DFT results

Within DFT-r2SCAN, a regular Si-Si bond with added H near the interface of SiO2 on Si(001) (0.2 Å into the a-SiO₂ from interface 2) (remark: one site in one model; the passivant doesn't stay bonded at the defect; not checked against measurements) is found to have a hydrogen binding energy relative to its interstitial position 7.1 Å into the silicon (Fermi energy at the conduction-band minimum of Si, positive if favourable) of 0.59 eV.